Within RPBE-D3(0) on r²SCAN+rVV10 geometries, one He atom on free-standing monolayer 1H-WS2 with a vacancy of one W and three of its S neighbours (cut from the upper face) (remark: r2SCAN+rVV10 missed its lab check on the few such cases measured; the defect has reconstructed, with an atom moved to another site; partly strain, at r2SCAN+rVV10's lattice constant) is found to have an energy at the top of the permeation barrier, measured from the gas-phase level of 1.92 eV and a translocation barrier from the upper-side physisorption well of 1.95 eV. Within r²SCAN+rVV10//rev-vdW-DF2, the reaction SiH3N(CH3)2* → SiH2N(CH3)2* + H* on Ru/Si-terminated CsCl-type RuSi(110) precovered with 6.2 CO per nm² (0.97 nm² cell) (remark: the same calculation in rev-vdW-DF2 missed its lab check on clean surfaces' barriers; the surface itself rearranges) is found to have a transition-state energy referenced to the vapor-phase reactant of -1.07 eV and a transition-state destabilisation relative to the clean surface, both energies referenced to the gas (positive = less stable) of 1.08 eV. Within DFT-r2SCAN, a Ga atom (bonded to 5 O at 1.89 to 1.99 Å) in amorphous oxide with a metal composition of In:Ga:Zn = 1:4:1 (defect-free, quenched sample 3) (remark: such values missed their lab check; a learned potential made the glass) is found to have a C_Q(⁷¹Ga) of 24.4 MHz and a quadrupolar asymmetry parameter η_Q of 0.33. Within DFT-r2SCAN, rhodium at the Σ9 (114)[1-10] symmetric tilt grain boundary in bcc molybdenum (substituting on the most compressed Mo site, one solute atom per 0.84 nm²) (remark: this method missed its lab check) is found to have a segregation energy relative to a substitutional site in bulk Mo (negative = favorable segregation) of -1.34 eV. Within rev-vdW-DF2//r²SCAN+rVV10, the reaction AsHC(CH3)3* → AsH* + H* + CH2C(CH3)2(g) (β-hydride elimination; the group's β H atom goes to a surface Sb atom that is three or more bonds from its site) at two bonded surface atoms (Ga-AsHC(CH3)3 and Sb-H) on otherwise uncovered (110) surface of GaSb (1.58 nm² cell) (remark: not checked against measurements) is found to have a ΔE to the non-interacting products (reaction energy) of 2.13 eV. thermal ALD, NiCp(NO)/O2/CH3OH, Ni on Ni(111) (doses: 10 Pa for 2 s then 100 Pa for 10 s then 100 Pa for 10 s, with 5 s purges) was studied in a mean-field microkinetic model on rev-vdW-DF2 (worse than guessing on published processes) (remark: this model missed its lab check; may miss an oxide, with no Hubbard U; the model has no sink for the precursor's carbon, so any that stays limits growth; no sign that the precursor is stable; saturation is unsure, as dense layers rebuild the surface; the precursor may go on decomposing, so the real window may end far lower; the film may be impure), where its upper temperature limit of the ALD window (scanned from 50 to 400 °C) equals 400 °C. An As monovacancy paired with Be on the Al site in AlAs (aluminum arsenide) (charge 0, C3v symmetry, local vibrational mode: the highest of 2, 2-fold degenerate) was studied in DFT-r2SCAN, where its harmonic vibrational wavenumber equals 550 cm⁻¹ and its vibrational wavenumber in the harmonic approximation using a cell with 64 sites and a single k point equals 556 cm⁻¹. Within HSE06 on r²SCAN geometries, an O atom (bonded to 1 Ga and 3 Zn; 3.36 Å from the defect) at an O vacancy with one H 2.3 Å away (charge -1; as H on metal; the missing O was bonded to 1 Ga and 3 Zn; the metals nearest to the vacant site are Zn at 1.3 Å, Ga at 1.5 Å, Zn at 2.0 Å, Zn at 2.4 Å and Zn at 3.5 Å) in amorphous GaZnO_x (Ga/Zn = 1/5) (remark: such values missed their lab check; a learned potential made the glass; metals trap two of the electrons, and in HSE06 such forms are almost never as stable as charge +1) is found to have a ¹⁷O quadrupole coupling C_Q (eQV_zz/h) of 2.36 MHz. Vacancy-mediated Pd diffusion in NbN (niobium mononitride) (space group P-6m2, hexagonal) (on N's site, paired with a vacancy of N, rich limits set by the pure elements or spontaneous vacancies, ignoring other compounds) was studied in optB86b-vdW on r²SCAN geometries (remark: the same calculation in r2SCAN missed its lab check; an upper bound; diffusion in real samples may be far faster), where its diffusion activation energy at the equilibrium vacancy concentration under Nb-rich conditions equals 4.32 eV and its diffusion activation energy at the equilibrium vacancy concentration under N-rich conditions equals 6.99 eV. thermal-mode ALD of CoSi2, step 1 CoCl2, step 2 SiH4, step 3 H2, on the CoSi2(110) growth surface with both Co and Si in the terminating layer (doses: 10 Pa for 2 s then 100 Pa for 10 s then 100 Pa for 10 s, with 5 s purges) was studied in a mean-field microkinetic model on optB88-vdW//rev-vdW-DF2 (worse than guessing on published processes) (remark: this model missed its lab check; growth may be false or begin too cold, as the functionals may put it too far downhill; growth from the precursor alone may be false; unlimited, CVD-like growth from an endless supply of gas, with solid CoCl2 favoured; the amount may depend on the film's assumed reach), where its net growth per cycle (GPC) of Co at 200 °C equals 52 atoms/nm² and its net growth per cycle (GPC) of Si at 200 °C equals 100 atoms/nm². An N atom (in C12H29N3Ta; bonded to 2 C and Ta; one of 2 alike) of the adsorbed product of the step N-H* + Ta(NtBu)(NEt2)3 → N-Ta(NtBu)(NEt2)2* + HNEt2 on (0001) face of beta-Si3N4 bearing 6.0 NH2 and 6.0 NH species per square nanometre (coverage 0.67 per nm²) was studied in r²SCAN ΔSCF on r²SCAN+rVV10 geometries (remark: not checked against measurements; the product may have lower forms), where its N 1s chemical shift referenced to N bonded to 2 C and Ta in gaseous tert-butylimidotris(diethylamido)tantalum equals -0.79 eV, its initial-state part of the N 1s shift (relative to N bonded to 2 C and Ta in gaseous Ta(NtBu)(NEt2)3) equals -0.03 eV and its final-state (screening) part of the N 1s shift (relative to N bonded to 2 C and Ta in gaseous Ta(NtBu)(NEt2)3) equals -0.76 eV. Within rev-vdW-DF2, an ordered monolayer of the carboxylic acid C12H25NO2 (R-COOH → RCOO* + ½ H2, R = 11-aminoundecyl) on clean Ir(111) single-crystal surface (remark: not checked against measurements; a thicker slab probably binds a little more strongly; a small difference, which magnifies errors) is found to have a reaction energy per additional molecule as coverage goes from 3.93 to 4.49 nm⁻² (negative if favourable) of -1.9 eV and a reaction energy per additional molecule as coverage goes from 4.49 to 5.24 nm⁻² (negative if favourable) of -1.1 eV.